{"compound": "(101) surface of α-cristobalite SiO₂ with a single-silanol density of 4.9 nm⁻²", "system": "etch step (*O)HfF3 + HF(g) → *OH + HfF4(g) (HF breaking the last Hf-O back bond; once the site has reacted with 2 HF; Hf in place of the reacting Si atom; the site also has a dative bond to *OH), 1.63 nm² supercell", "method": "transition-state theory on HSE06-D3(BJ)//r2SCAN+rVV10", "remark": "r2SCAN+rVV10 missed its lab check on barriers; the products lie above the transition state; the reference surface relaxed to a lower form", "base-10 logarithm of the reaction rate in s⁻¹ per unoccupied site, starting from the gaseous reactant at 1 Torr and 250 °C": 1.1, "base-10 logarithm of the reaction rate in s⁻¹ per unoccupied site, starting from the gaseous reactant at 1 Torr and 600 °C": 1.3, "log10(k/s⁻¹) for barrier crossing from the adsorbed state at 25 °C": -0.3, "log10(k/s⁻¹) for barrier crossing from the adsorbed state at 250 °C": 4.8, "log10(k/s⁻¹) for barrier crossing from the adsorbed state at 600 °C": 7.4}
{"compound": "H-terminated Si(001)-(2×1) with rebonded SB steps", "system": "reaction PH3(g) + H* → PH2* + H2(g) (exchange with a surface group; the two bonds swap partners) at a surface Si atom that is rebonded to a step, surface cell area 4.73 nm²", "method": "transition-state theory on r2SCAN+rVV10", "remark": "not checked against measurements", "log₁₀ of the rate of crossing the barrier from the gas, per free site, in s⁻¹, at p = 1 Torr and T = 400 °C": -11.2, "log₁₀ of the rate of crossing the barrier from the gas, per free site, in s⁻¹, at p = 1 Torr and T = 600 °C": -7.9, "log₁₀ of the rate of crossing the barrier from the gas, per free site, in s⁻¹, at p = 1 Torr and T = 800 °C": -5.8, "log₁₀ of the rate of crossing the barrier from the gas, per free site, in s⁻¹, at p = 1 Torr and T = 1000 °C": -4.3, "log10(k/s⁻¹) from the adsorbed state at 400 °C": -3.3}